Computed values

Cs2InAs (Amm2, No. 38) | SCAN+rVV10 | energy of formation -0.5 eV/atom